{"formula": "hydrolysis of the Si-Si bond in Si(SiH3)F2-SiH3 (a cluster model of silicon) in aqueous solution", "case": "6 further explicit waters, in pure water, associative path", "xc": "r2SCAN-D4/SMD//B3LYP-D4", "remark": "this method missed its lab check; the change with temperature is unreliable", "log10 of the Eyring rate constant per bond (s⁻¹) in pure water at 80 °C": 2.5, "log10 of the Eyring rate constant per bond (s⁻¹) in pure water at 160 °C": 2.8}
{"formula": "GaN (P63mc) with P on 2.78% of the N sites (1.2×10²¹ cm⁻³)", "case": "periodic array of neutral dopants, at the undoped r2SCAN lattice, no spin-orbit coupling", "xc": "LAK on r2SCAN geometries", "remark": "not checked against measurements", "doping-induced shift of the lowest VBM-derived level [eV]": -0.241, "share of the valence-band-edge spectral weight in the lowest split level [%]": 41, "Ev(doped) − Ev(undoped) for the second-lowest sublevel of the split edge [eV]": 0.299, "spectral weight w of the second-lowest-lying state split from the VB edge [%]": 55}
{"formula": "unmodified ZrO2(-111) in the monoclinic phase", "case": "ordered monolayer of the carboxylic acid C13H10O2 (R-COOH → RCOO* + H*, R = biphenyl-4-yl, H* on a surface anion)", "xc": "r2SCAN+rVV10 on rev-vdW-DF2 geometries", "remark": "this kind of calculation missed its lab check", "most favorable packing density by energy per molecule (2.25 or 4.51) [molecules/nm²]": 2.25}
{"formula": "gas-phase ligand exchange between Ni(CH2CHCH2)Cp and GeH4 to form NiHCp and GeH3CH2CHCH2", "xc": "collision-limit rate theory on PW6B95-D3(BJ)//ωB97X-D3(BJ)", "remark": "not checked against measurements; no saddle was found, and the real rate may be far lower; needs a change of spin, so may be far slower; a second search found a slower path, over a saddle", "upper-bound log10 k_inf (singlet pathway, T = 100 °C, k_inf in cm3 molecule-1 s-1)": -21.2, "upper-bound log10 k_inf (singlet pathway, T = 200 °C, k_inf in cm3 molecule-1 s-1)": -17.9, "upper-bound log10 k_inf (singlet pathway, T = 300 °C, k_inf in cm3 molecule-1 s-1)": -15.7, "upper-bound log10 k_inf (singlet pathway, T = 400 °C, k_inf in cm3 molecule-1 s-1)": -14.2}
{"formula": "non-crystalline In–Ga–Zn oxide with [In]:[Ga]:[Zn] = 1:4:1", "case": "O atom (bonded to 3 Ga at 1.85 to 1.91 Å), defect-free, quenched sample 8", "xc": "LAK on r2SCAN geometries", "remark": "such values missed their lab check; a learned potential made the glass", "oxygen-17 quadrupolar coupling C_Q [MHz]": 4.44}
{"formula": "BN (boron nitride)", "sg": "F-43m", "case": "Mg_B–C_N complex, charge -1, spin 1/2, about C3v symmetry, nucleus: N with 4 B at 1.55 to 1.58 Å, 2.6 Å from the atom with the most spin, mean of 6 alike", "xc": "HSE06", "isotropic part of the nitrogen-14 hyperfine tensor [MHz]": 1.07, "dipolar hyperfine coupling T of ¹⁴N (A∥ = A_iso + 2T) [MHz]": 0.40, "N↑ − N↓ in the atom's Voronoi cell [electrons]": 0.004, "l = 1 component of the spin population in the atom's PAW sphere [electrons]": 0.003}
{"formula": "InP (indium phosphide)", "sg": "F-43m", "case": "In on P's site at the P core of the 30° Shockley partial, Burgers vector 1/6⟨112⟩, line along ⟨110⟩, glide plane (111), core structure: glide set, with its core atoms paired along the line, one defect per 16.7 Å of line", "xc": "r²SCAN", "shortest bond length of In at the dislocation core in the 0 charge state [Å]": 2.57, "net atomic charge of In at the dislocation core from Löwdin population analysis, charge state 0 [e]": 0.00, "distance of the lowest-energy site from the dislocation core centre, charge state 0 [Å]": 0.8, "Voronoi excess volume, before segregation, of its most favourable core site at charge 0 [%]": -3.5}
{"formula": "Mo3Al", "sg": "Pm-3n", "case": "B trapped at a vacancy of Al", "xc": "r²SCAN", "remark": "not checked against measurements", "log10 of the vacancy concentration per host atom required to trap 50% of the B at 100 °C": -60.8, "log10 of the vacancy concentration per host atom required to trap 50% of the B at 400 °C": -33.9, "log10 of the vacancy concentration per host atom required to trap 50% of the B at 800 °C": -21.5}
{"formula": "RuCl2(CO)3 adsorbed on Cl-precovered Ru(0001) with 3.9 Cl atoms per nm²", "case": "1.02 nm² cell", "xc": "rev-vdW-DF2", "remark": "this method missed its lab check on clean surfaces; the layer rearranges into a higher form than its reference, and a lower one may exist; an adsorbed state may be short-lived; it may split as it lands", "change in adsorption energy relative to the clean surface (positive = weaker binding) [eV]": 0.84}
{"formula": "wet-etch step in which water, helped by HF, breaks the Si-O bond of Si(OH)3-OH in aqueous solution", "case": "3 further explicit waters, etchant at 1 mol/L, an alternative to the lowest path found, associative path", "xc": "ωB97M-V/C-PCM//B3LYP-D4", "remark": "this method missed its lab check", "maximum Gibbs energy rise from the reactants or any minimum to a later transition state at 25 °C [kJ/mol]": 90.2}
{"formula": "H-passivated 4H-SiC(000-1), one H per surface C, after H→F exchange of 12.2 atoms per nm²", "case": "reaction H(surface) + 1/2 F2(g) → F(surface) + 1/2 H2(g), 0.98 nm² cell", "xc": "HSE06//r2SCAN+rVV10", "remark": "r2SCAN+rVV10 missed its lab check on metals; a rebuilt layer, which a real surface needn't reach; on the hexagonally stacked one of this polytype's two terraces", "mean ΔE_rxn from zero up to this coverage [eV]": -2.74}
{"formula": "reaction Ge(GeH3)(OH)2-GeH3 + H2O (Ge-Ge cleavage, aqueous, Ge cluster model)", "case": "4 further explicit waters, in pure water, associative path", "xc": "LC-ωPBE-D3(BJ)/SMD//B3LYP-D4", "remark": "this method missed its lab check; in ωB97M-V/SMD it lies below a neighboring minimum, so is no barrier from that side", "ΔG‡(TS1) relative to separated reactants (Ge–O formation + 2 H transfers, 25 °C) [kJ/mol]": 93.7, "ΔG‡ of TS2 (Ge–Ge scission, 25 °C) measured from the separated reactants [kJ/mol]": 146.1, "ΔG‡ for H transfer via TS3 measured from the separated reactants at 25 °C [kJ/mol]": 142.9}
{"formula": "reaction Al(CH3)3* → Al(CH3)2* + CH3* on Al-terminated γ-TiAl(110) precovered with 17.5 Al per nm²", "case": "1.37 nm² cell", "xc": "RPBE//rev-vdW-DF2", "remark": "an adsorbed state may be short-lived", "barrier height from the adsorbed reactant to the transition state [eV]": 0.01, "activation energy of the reverse reaction from the separately adsorbed products [eV]": 0.23}
{"formula": "freestanding (010)-oriented Hf0.5Zr0.5O2 thin film 6 cation layers thick, cut from the ferroelectric orthorhombic Pca2_1 phase", "case": "polar axis c, Hf and Zr in alternate planes, 2×1 cell, bare, doped with 2 Gd for Hf and 1 O vacancy per 53 Å² cell, dopants in the second cation layer", "xc": "r2SCAN+rVV10", "remark": "not checked against measurements; includes a move of the O vacancy to the surface", "average ECN of Gd": 7.0, "mean distance from Gd to its bonded neighbours [Å]": 2.335, "mean Bader charge qB of gadolinium [e]": 2.12, "shortest Gd–Gd distance [Å]": 3.60, "closest Gd-to-O-vacancy distance [Å]": 3.86, "average change in host bond vectors far from the dopant sites [Å]": 0.05}
{"formula": "amorphous indium-zinc oxide (1:1 In:Zn)", "case": "O atom (bonded to 1 In and 3 Zn at 1.90 to 2.14 Å), defect-free, quenched sample 6", "xc": "r2SCAN with semicore states", "remark": "such values missed their lab check; a learned potential made the glass", "oxygen-17 quadrupolar coupling C_Q [MHz]": -1.68}
{"formula": "baddeleyite-type hafnium oxide", "case": "Nb_Hf–Ca_Hf complex, charge 0, spin 1/2, about C1 symmetry", "xc": "HSE06", "remark": "this charge is never the stable one", "summed spin population Σρ(Ca) [electrons]": 0.00, "summed spin population Σρ(Hf) [electrons]": -0.03, "summed spin population Σρ(Nb) [electrons]": 0.00, "summed spin population Σρ(O) [electrons]": 1.03}